GGA-PBEsol predicts that neutral antisite Ge on the Si sublattice (site 8 of 9) in SnGe<sub>4</sub>Si<sub>9</sub> [R3m] (42 atoms per supercell) has a D(E) averaged from about 0.4 eV below to about 0.4 eV above E<sub>F</sub> of 0.100 states/eV per atom.

HSEsol gives a (101) film of Sc3CuAl2 (about 12 Å thick ({310} on the underlying cubic axes)) a calculated band gap of 0.00 eV.

r2SCAN+rVV10 predicts that Ag incorporated on the Bi sublattice in Bi<sub>2</sub>Ge<sub>3</sub>O<sub>9</sub> [P6<sub>3</sub>/m] (substitution level 1/4) has a cell spin magnetic moment of 2 μB and a maximum site-projected spin moment of 0.664 μB.

EAM (force field) gives a (110)-oriented surface of MoPt<sub>2</sub>Cu [P4/mmm] (5.8-Å-thick slab) a γ<sub>surf</sub> of 2.27 J m-2.

r²SCAN predicts that a (010)-oriented surface of Ba<sub>2</sub>GeNAs [P2<sub>1</sub>/m] (8.4-Å-thick slab) has an IP of 2.89 eV.

DFT-LDA predicts that Re incorporated on the Mg sublattice (site 1 of 2) in magnesium orthosilicate [P-3m1] (substitution level 1/8) (remark: doubtful: it includes the strain energy of another functional's geometry) has an energy of substitution of 8.29 eV.

r2SCAN+D3(BJ) predicts that a sheet of ZrSnSe4 [Cmc21] (1 layer) has a cleaving energy of 0.35 J m-2.

WC predicts that a (11-20)-oriented surface of Hf<sub>3</sub>ZrBi<sub>2</sub>As<sub>2</sub> [P3m1] (3.9-Å-thick slab) (remark: doubtful: it includes the strain energy of another functional's geometry) has a γ<sub>surf</sub> of 1.11 J m-2.

HSE predicts that Mg substituting for Zn (site 1 of 6) in AgZn3InS5 [P1] (1 in 12) has a calculated largest energy gap near the Fermi level of 2.455 eV and a calculated occupied-unoccupied gap of 2.455 eV.

r2SCAN+rVV10 gives a (110)-oriented surface of Sc<sub>3</sub>Co<sub>2</sub>Pd [P4/mmm] (8.9-Å-thick slab) a γ<sub>surf</sub> of 1.93 J m-2.

r²SCAN gives Zr<sub>2</sub>In [Cmcm] a volume per atom of 22.4 Å³ per atom.

DFT-LDA predicts that K<sub>3</sub>SeO<sub>4</sub>F [I4/mcm] has a calculated largest energy gap near the Fermi level of 4.052 eV and a calculated occupied-unoccupied gap of 4.052 eV.

HSEsol predicts that a (100)-oriented surface of Nb<sub>2</sub>RhCo<sub>2</sub> [P4/mbm] (10.1-Å-thick slab) has a calculated band gap of 0.00 eV.

MACE-MPA-0 (machine-learned potential) gives a (101)-oriented surface of LaCu<sub>2</sub>Zn<sub>4</sub> [I4/mmm] (8.0-Å-thick slab) a γ<sub>surf</sub> of 1.01 J m-2.

Stillinger-Weber (force field) gives Cd<sub>4</sub>HgSeTe<sub>4</sub> [Imm2] an arithmetic mean of the Voigt and Reuss shear moduli of 19.68 GPa, a Young's modulus (Voigt–Reuss–Hill average) of 51.36 GPa, a Hill-averaged Poisson ratio of 0.305, a longitudinal sound speed in the polycrystalline material of 3.337 km/s, a transverse wave speed c<sub>T</sub> in a polycrystalline solid of 1.767 km/s and an elastic-constant Debye temperature T<sub>D</sub> of 183.9 K.

r2SCAN+D3(BJ) predicts that a sheet of Hf3Zr2S4Se6 [Cm] (2 layers) (remark: doubtful) has an EA of 5.16 eV.